trigonal Sn3VHfS10 (P3m1, No. 156)
functional: rev-vdW-DF2
formation energy: -0.81 eV per atom

tetragonal InCuSiTe4 (I-4, No. 82)
functional: PBEsol
formation energy: -0.13 eV per atom

orthorhombic Nb2SrO5 (Cmmm, No. 65)
functional: LDA
remark: doubtful: it includes the strain energy of another functional's geometry
formation energy: -3.26 eV per atom

monoclinic HgCd2S2Te (Cm, No. 8)
functional: vdW-DF3-opt1
remark: doubtful: it includes the strain energy of another functional's geometry
formation energy: -0.42 eV per atom

rhombohedral HgNaN3O6 (R3, No. 146)
functional: LDA
remark: doubtful: it includes the strain energy of another functional's geometry
formation energy: -0.83 eV per atom

cubic Ir3Ge (Pm-3m, No. 221)
functional: HSE06
formation energy: -0.04 eV per atom

orthorhombic Zr3CdO (Cmcm, No. 63)
functional: LDA
remark: doubtful: it includes the strain energy of another functional's geometry
formation energy: -1.39 eV per atom

tetragonal Pb2LaNaO6 (P4/mmm, No. 123)
functional: PBEsol+D3(BJ)
remark: doubtful: it includes the strain energy of another functional's geometry
formation energy: -1.64 eV per atom

orthorhombic HgCuAgGeS4 (Ama2, No. 40)
functional: N12
remark: doubtful: it includes the strain energy of another functional's geometry
formation energy: -0.11 eV per atom

Mg3Cd3Se2Te4 (P3m1)
functional: LDA
remark: doubtful: it includes the strain energy of another functional's geometry
formation energy: -0.67 eV per atom

AuCu2Hg (I-4m2)
functional: r²SCAN
formation energy: 0.08 eV per atom

monoclinic Pt10NbTi (C2/m, No. 12)
functional: r²SCAN
formation energy: -0.59 eV per atom

MgHf4N5 (I4/m)
functional: r²SCAN
formation energy: -1.93 eV per atom

Ta2W3 (I4/mmm)
functional: r2SCAN+SOC
formation energy: -0.11 eV per atom

tetragonal GaHgAg6 (P4/mmm, No. 123)
functional: r²SCAN
formation energy: 0.02 eV per atom

Tl2Li2SeTe (P4mm)
functional: HSE06
formation energy: -0.79 eV per atom

tetragonal HfSc2CaO6 (P4/mmm, No. 123)
functional: r²SCAN
formation energy: -3.07 eV per atom

triclinic Os9O10 (P-1, No. 2)
functional: r²SCAN
formation energy: -0.26 eV per atom

trigonal Sn3TaSe8 (P-3m1, No. 164)
functional: PET-OMat-S (machine-learned potential)
remark: doubtful: it includes the strain energy of another functional's geometry
formation energy: -0.41 eV per atom

FeCo3Ni3 (Cm)
functional: r²SCAN
remark: doubtful: it includes the strain energy of another functional's geometry
formation energy: -0.02 eV per atom

orthorhombic CBr2Te4 (Pna2_1, No. 33)
functional: HSE06
remark: doubtful: it includes the strain energy of another functional's geometry
formation energy: 0.18 eV per atom

triclinic ordered MgPbSb0.5P0.5As (P1, No. 1)
functional: r²SCAN
formation energy: -0.21 eV per atom

monoclinic BiSn2Cu (P2_1/m, No. 11)
functional: PBEsol
formation energy: 0.06 eV per atom

trigonal ordered In2.5Al0.5N2As (P3m1, No. 156)
functional: PET-OMAD-S (machine-learned potential)
formation energy: -0.03 eV per atom